Computed values

compound & space group & case & theory & remark & result \\
\hline
Au1 Ni2 Sn4 & R-3m & - & TASK & not checked against measurements & product ρλ of resistivity and mean free path (constant mean free path, along a) 10.5 ×10⁻¹⁶ Ω m²; product ρλ of resistivity and mean free path (constant mean free path, along c) 23.9 ×10⁻¹⁶ Ω m²; product ρλ of resistivity and mean free path (constant mean free path, averaged over directions) 12.9 ×10⁻¹⁶ Ω m² \\
bilayer of BiTeI (I-Bi-Te from the bottom) on BiTeI (Te-Bi-I from the bottom) sliding from AbC AcB to AbC BaC stacking & - & sites lettered from the bottom, anions in capitals & optB86b-vdW & not checked against measurements; sensitive to the choice of valence shells & interlayer binding energy 16.37 meV/Å²; sliding barrier 17.92 meV per unit cell; sliding barrier per area 1.098 meV/Å²; peak interlayer shear stress 222 MPa \\